First-principles data

PET-OMat-S (machine-learned potential) gives Mo1 N5 Zr4 (#166) (remark: without LO-TO splitting) a highest zone-center phonon frequency of 524 cm⁻¹.